Simulation summary

CaVI4 (space group P2/m) by r2SCAN+D3(BJ) => average Ca-site bond length (6 nearest neighbors) 3.094 Å